Computed values

V_O in an m-HfO<sub>2</sub>(010) stack with Mo(110) electrodes on both sides and 5.6 excess O/nm², monoclinic HfO<sub>2</sub> region, 7.3 Å away from the last atomic plane of the electrode at interface 1, bonded to 3×Hf, 9.4×10¹³ cm⁻² by LAK (remark: one site in one model; not checked against measurements) → formation energy at the metal gate Fermi level, chemical potential from O<sub>2</sub> molecules 6.71 eV, E<sub>scav</sub>(O), this site → interstitial in the electrode interior (negative = exothermic) 6.05 eV, energy cost of taking O from this site to the nearer interface (negative = energy gain) 2.90 eV
H_O substitution in the W(110)/amorphous Al<sub>2</sub>O<sub>3</sub>/W(110) sandwich containing 6.2 extra O per nm², d = 1.5 Å from the electrode's outermost plane, interface 1, 1 Al + 3 W coordination, 8.8×10¹³ cm^-2 by HSE06 (remark: one site in one model; the defect moves or rebonds away from this site; not checked against measurements) → defect formation energy at the electrode Fermi level, referenced to H<sub>2</sub> and O<sub>2</sub> molecules 3.72 eV
O vacancy in a TiN(001)/amorphous HfO<sub>2</sub>/TiN(001) stack, N = 8.6×10¹³ cm⁻², a-HfO<sub>2</sub> site coordinated to 3 Hf, 5.5 Å from the electrode's outermost plane at interface 2 by HSE06 (remark: one site in one model; includes another atom's leaving its site; includes a wider rearrangement of the stack; not checked against measurements) → formation energy at the metal gate Fermi level, chemical potential from O<sub>2</sub> molecules 5.85 eV, E<sub>scav</sub>(O), this site → interstitial in the electrode interior (negative = exothermic) 7.51 eV, energy cost of moving oxygen from this site into an existing nitrogen vacancy in the electrode (negative when favourable) 1.82 eV, energy cost of taking O from this site to the nearer interface (negative = energy gain) 1.37 eV
interstitial H in a stack of monoclinic HfO2(010) between Pt(111) electrodes, 3.8 Å inside the electrode from interface 1, 9.4×10¹³ per cm² by PBEsol (remark: one site in one model; only metastable here; not checked against measurements) → formation energy at the metal gate Fermi level, chemical potential from H<sub>2</sub> molecules 0.23 eV
Al on W's site in a stack of monoclinic HfO2(010) between W(110) electrodes with 5.6 more O per nm², at interface 1, in the electrode monolayer next to the oxide, with 1 O–defect and 10 W–defect bonds, 9.4×10¹³ cm⁻² by LAK (remark: one site in one model; not checked against measurements) → formation energy at the electrode's Fermi level (against fcc Al and bcc W) -0.95 eV
Y_Hf in the Ti<sub>3</sub>AlC(001)–m-HfO<sub>2</sub>(001)–Ti<sub>3</sub>AlC(001) capacitor stack, 2.9 Å off the electrode's outermost plane at interface 1, site: 6 O, 7.5×10¹³ per cm² by LAK (remark: one site in one model; not checked against measurements) → formation energy at the electrode's Fermi level (against hcp Y and hcp Hf) -1.05 eV
N on O's site in a stack of monoclinic HfO2(001) between TaN(001) electrodes, 8.9 Å from the electrode's outer plane at interface 1, in the monoclinic HfO2, at a site bonded to 3 Hf, 7.5×10¹³ per cm² by r2SCAN (remark: one site in one model; not checked against measurements) → defect formation energy at the electrode Fermi level, referenced to N<sub>2</sub> and O<sub>2</sub> molecules 2.91 eV
F doping on the O site in an amorphous SiO<sub>2</sub> capacitor stack with Pt(111) electrodes on both sides, d = 2.2 Å from the electrode's outermost plane, interface 1, 2 Pt + 1 Si coordination, 9.9×10¹³ cm^-2 by r2SCAN (remark: one site in one model; includes a wider rearrangement of the stack; not checked against measurements) → defect formation energy at the electrode Fermi level, referenced to F<sub>2</sub> and O<sub>2</sub> molecules -1.46 eV
one La atom replacing Ti in the TiN(111)/o-Hf<sub>0.5</sub>Zr<sub>0.5</sub>O<sub>2</sub>/TiN(111) structure with 5.6 added O per nm², at interface 1, in the electrode monolayer next to the oxide, with 3 N–defect and 3 O–defect bonds, 6.3×10¹³ cm⁻² by r2SCAN (remark: one site in one model; not checked against measurements) → formation energy at the electrode Fermi level, referenced to dhcp La and hcp Ti 2.44 eV
Al at N's lattice site in an m-ZrO<sub>2</sub>(010) stack between TiN(001) electrodes, 2.4 Å off the electrode's outermost plane at interface 1, site: 5 Ti, 9.2×10¹³ per cm² by r2SCAN (remark: one site in one model; the defect moves or rebonds away from this site; includes another atom's leaving its site; includes a wider rearrangement of the stack; not checked against measurements) → formation energy at the electrode's Fermi level (against fcc Al and N2 molecules) 2.89 eV
Mo vacancy in a stack of amorphous Al2O3 between Mo(110) electrodes with 6.2 more O per nm², at a depth of 4.4 Å into the electrode from interface 1, bonded to 14 Mo, 8.9×10¹³ cm⁻² by HSE06 (remark: one site in one model; a hybrid's energy for a metal is a doubtful reference; not checked against measurements) → formation energy at the electrode's Fermi level (against bcc Mo) 3.57 eV
O vacancy in a TaN(001)/amorphous Al<sub>2</sub>O<sub>3</sub>/TaN(001) stack, d = 1.9 Å from the electrode's outermost plane, interface 1, 2 Al + 1 Ta coordination, 8.0×10¹³ cm^-2 by PBEsol (remark: one site in one model; includes a wider rearrangement of the stack; not checked against measurements) → formation energy at the metal gate Fermi level, chemical potential from O<sub>2</sub> molecules 5.35 eV, energy cost of taking O from this site to the nearer interface (negative = energy gain) 0.24 eV
Cl on O's site in a stack of amorphous Al2O3 between Ru(0001) electrodes, 2.0 Å from the electrode's outer plane at interface 1, at a site bonded to 2 Al + 1 Ru, 10.5×10¹³ per cm² by r2SCAN (remark: one site in one model; the defect moves or rebonds away from this site; not checked against measurements) → defect formation energy at the electrode Fermi level, referenced to Cl<sub>2</sub> and O<sub>2</sub> molecules 1.36 eV
H-for-O substitution in the TiN(001)/a-Al<sub>2</sub>O<sub>3</sub>/TiN(001) stack, d = 1.9 Å from the electrode's outermost plane, interface 1, 3 Al + 1 Ti coordination, 8.6×10¹³ cm^-2 by LAK (remark: one site in one model; includes another atom's leaving its site; includes a wider rearrangement of the stack; not checked against measurements) → defect formation energy at the electrode Fermi level, referenced to H<sub>2</sub> and O<sub>2</sub> molecules 6.25 eV
La-substituted Si site in an a-SiO<sub>2</sub> stack with TiN(001) electrodes on both sides and 1.7 more O per square nanometre, N = 8.6×10¹³ cm⁻², a-SiO<sub>2</sub> site coordinated to 4 O, 9.8 Å from the electrode's outermost plane at interface 2 by r2SCAN (remark: one site in one model; includes another atom's leaving its site; includes a wider rearrangement of the stack; not checked against measurements) → formation energy at the electrode's Fermi level (against double hcp La and Si) -1.06 eV
N doping on the O site in an amorphous HfO<sub>2</sub> capacitor stack with Ru(0001) electrodes on both sides, d = 1.4 Å from the electrode's outermost plane, interface 1, 3 Hf + 1 Ru coordination, 10.5×10¹³ cm^-2 by HSE06 (remark: one site in one model; the defect moves or rebonds away from this site; includes a wider rearrangement of the stack; run without spin; not checked against measurements) → defect formation energy at the electrode Fermi level, referenced to N<sub>2</sub> and O<sub>2</sub> molecules 2.87 eV
oxygen vacancy in Pt(111)/a-Al<sub>2</sub>O<sub>3</sub>/Pt(111) stack, N = 9.9×10¹³ cm⁻², a-Al<sub>2</sub>O<sub>3</sub> site coordinated to 3 Al, 3.2 Å from the electrode's outermost plane at interface 1 by r2SCAN (remark: one site in one model; the defect moves or rebonds away from this site; includes a wider rearrangement of the stack; not checked against measurements) → formation energy at the metal gate Fermi level, chemical potential from O<sub>2</sub> molecules 2.94 eV, E<sub>scav</sub>(O), this site → interstitial in the electrode interior (negative = exothermic) 3.82 eV, energy cost of taking O from this site to the nearer interface (negative = energy gain) 1.95 eV
interstitial Cl in a stack of amorphous SiO2 between Mo(110) electrodes with 1.8 more O per nm², 1.9 Å from the electrode's outer plane at interface 1, 8.9×10¹³ per cm² by PBEsol (remark: one site in one model; not checked against measurements) → formation energy at the metal gate Fermi level, chemical potential from Cl<sub>2</sub> molecules -2.83 eV
interstitial B in a stack of amorphous SiO2 between Ru(0001) electrodes with 1.1 more O per nm², 1.4 Å from the electrode's outer plane at interface 1, 10.5×10¹³ per cm² by r2SCAN (remark: one site in one model; not checked against measurements) → formation energy at the electrode's Fermi level (against α-rhombohedral B) -1.35 eV
O-for-N substitution in the TiN(001)/a-Ta<sub>2</sub>O<sub>5</sub>/TiN(001) stack, at a depth of 4.2 Å into the electrode from interface 1, bonded to 6 Ti, 8.6×10¹³ cm⁻² by HSE06 (remark: one site in one model; not checked against measurements) → defect formation energy at the electrode Fermi level, referenced to O<sub>2</sub> and N<sub>2</sub> molecules -1.60 eV
N on O's site in a stack of orthorhombic Hf0.5Zr0.5O2 between W(001) electrodes with 6.0 more O per nm², 9.1 Å from the surface atomic plane of the electrode at interface 2, on an orthorhombic Hf<sub>0.5</sub>Zr<sub>0.5</sub>O<sub>2</sub> site coordinated to 2 Hf and 1 Zr, areal concentration 7.5×10¹³ cm⁻² by r2SCAN (remark: one site in one model; not checked against measurements) → defect formation energy at the electrode Fermi level, referenced to N<sub>2</sub> and O<sub>2</sub> molecules 3.79 eV